We ran PBE on brookite TiO2 in Pbca (+1.6% biaxial strain in the (010) plane, other dimensions held) and found that its avg. in-plane stress (+ = tension) is 5.970 GPa.